Within HSE06, Bi2Ba5O9Cl2 (space group R-3m) is found to have a theoretical band gap of 1.90 eV.
Within r²SCAN, Ta7Os2Sn (space group R-3m) is found to have a shear modulus μ of 101 GPa and an elastic modulus (E) of 266 GPa.
VMnF4 (space group Cmmm) was studied in r²SCAN+rVV10, where its magnetic moment per atom equals 0.33 μB per atom.
In experiments on LiBO2 (P21/c), the density is 2.18 g/cm³. tetragonal LiBO2 was studied in GGA-PBE, where its calculated density equals 2.82 g cm⁻³, its signed distance to the hull of all other phases (positive above) equals 9 meV atom⁻¹ and its atomization energy per atom equals 5.90 eV atom⁻¹.
Within HSE06, NaV2O4 (space group P21/m) is found to have a theoretical lowest direct bandgap of 1.19 eV.
Within r²SCAN, CsLi3N12 (space group P-4) is found to have a magnetic moment per atom of 0.00 μB per atom.
FeRbF4 (space group I41/a) was studied in r²SCAN+U, where its theoretical lowest direct bandgap equals 4.52 eV.
Within r²SCAN+rVV10, PtCr3N (space group P-4m2) is found to have a calculated density of 9.92 g cm⁻³, a signed distance to the hull of all other phases (positive above) of 28 meV atom⁻¹, an atomization energy per atom of 4.97 eV atom⁻¹ and a DOS at the Fermi level of 0.74 per eV per atom.
OsMgSi(102) (space group Pnma) was studied in r²SCAN, where its specific surface energy equals 1.74 J m⁻².
Within r²SCAN, CuKRb2F6 (space group Fm-3m) is found to have a formation energy of -2.58 eV atom⁻¹.
When Ni3B (Pnma) is measured, the formation enthalpy is -88.9 kJ/mol (orthorhombic, 298 K). Ni3B (space group Pnma) was studied in r²SCAN, where its formation energy equals -0.24 eV atom⁻¹.
Experiment gives InF3 (R-3c) a cohesive energy of 4.31 eV per atom (heats of formation). Experiment gives InF3 (hexagonal, R-3c) a density of 4.39 g/cm³ (298 K). Within r²SCAN+rVV10, InF3 (space group R-3c) (treated as non-magnetic) is found to have a calculated density of 5.11 g cm⁻³ and an atomization energy per atom of 4.16 eV atom⁻¹.
Within r²SCAN+U, VYb3O5 (space group P4/ncc) is found to have a magnetic moment per atom of 0.11 μB per atom.
LiAlF4 (space group P21/c) was studied in r²SCAN, where its cell volume per atom equals 9.7 Å3/atom.
Within r²SCAN, Fe5CuS8 (space group C2) is found to have a calculated density of 3.53 g cm⁻³, a signed distance to the hull of all other phases (positive above) of 47 meV atom⁻¹ and an atomization energy per atom of 4.12 eV atom⁻¹.
Within GGA-PBE, CdSmCsSe3 (space group Cmcm) is found to have a formation energy of -1.38 eV atom⁻¹.
LaCa3SbTe3 (space group Pmma) was studied in HSE06 under pressure (with r²SCAN's cells and pressures), where its dE_g/d ln V of the lowest direct gap (HSE06) equals 2.95 eV.
Np2AsPo (space group R-3m) was studied in GGA-PBE, where its largest site-resolved magnetic moment equals 4.04 μ_B, its μ_0M_s equals 0.42 T, its absolute spin polarisation at the Fermi level equals 26 % and its energy of the lowest non-ferromagnetic order relative to the ferromagnetic state equals -6 meV per magnetic atom.
Fe4TaLu (space group F-43m) was studied in r²SCAN, where its formation energy equals -0.06 eV atom⁻¹.
BaTe2O7 (space group C2/c) was studied in r²SCAN, where its theoretical lowest direct bandgap equals 1.23 eV.
TaVTc2 (space group Fm-3m) was studied in r²SCAN, where its calculated density equals 11.98 g cm⁻³, its signed distance to the hull of all other phases (positive above) equals 49 meV atom⁻¹, its atomization energy per atom equals 6.75 eV atom⁻¹ and its DOS at the Fermi level equals 0.31 per eV per atom.
Within HSEsol, SnBa3Cs2Cl4 (space group Immm) is found to have a theoretical band gap of 0.30 eV.
As measured, CaAl2O4 (monoclinic, P21/c) has a density of 2.98 g/cm³ (298 K). Within r²SCAN, CaAl2O4 (space group Fd-3m) is found to have a calculated density of 3.49 g cm⁻³ and an atomization energy per atom of 6.13 eV atom⁻¹.
Within r²SCAN, Ti2Al3Na2O9 (space group Cm) is found to have a cell volume per atom of 11.8 Å3/atom.